AlGaV2O8 in C2/m | r2SCAN+D3(BJ)-ATM | formation energy: -2.60 eV per atom
NbPb$_2$O$_4$ in I4/mmm, no. 139 | SCAN+rVV10 | formation energy: -1.88 eV per atom
PbHgCu$_2$Se$_2$Te$_2$ in Fmm2, no. 42 | r2SCAN+rVV10 | formation energy: -0.17 eV per atom
SiGe$_{13}$ in I$\bar{4}$m2, no. 119 | DFT (PBEsol) | formation energy: 0.00 eV per atom
In$_2$CsFrS$_4$ in C2, no. 5 | r2SCAN meta-GGA | formation energy: -1.15 eV per atom
Sn$_2$Pr$_2$O$_5$S$_2$ in I4/mmm, no. 139 | MACE-MPA-0 (machine-learned potential) | formation energy: -2.15 eV per atom
Zr3MoRu2 in P4/mmm | DFT-LDA | formation energy: -0.41 eV per atom
MgCd3O4 in Cmmm | DFT (PBEsol) | formation energy: -1.46 eV per atom
NbTe$_2$Br$_2$ in P$\bar{1}$, no. 2 | rVV10 | formation energy: -0.70 eV per atom
chalcopyrite BeGeP$_2$ | PET-OMat-S (machine-learned potential) | formation energy: -0.29 eV per atom
ZnNiSr$_2$N in P4/mmm, no. 123 | MACE-MPA-0 (machine-learned potential) | formation energy: -0.38 eV per atom
CaGeN in P4/nmm, no. 129 | SCAN | formation energy: -0.82 eV per atom
Al$_2$NP in R3m, no. 160 | vdW-DF-C09 | formation energy: -0.80 eV per atom
TaNbMo2 in Fm-3m | rSCAN | formation energy: -0.17 eV per atom
InKS$_2$ in R$\bar{3}$m, no. 166 | DFT (PBEsol) | formation energy: -0.94 eV per atom
CoC$_2$N$_2$S$_2$ in P$\bar{1}$, no. 2 | rVV10 | formation energy: 0.06 eV per atom; vs measured: CoC2N2S2 (C2/m): formation enthalpy 101 kJ/mol (298 K)